DFT results

formula; space group; method; remark; highest Γ-point phonon frequency [cm^-1]
Ti6ZnSn; Pm-3; PET-OMAD-S (machine-learned potential); without LO-TO splitting; 262
Tl3Ga3S3Te2Se; P31m; LDA; without LO-TO splitting; 258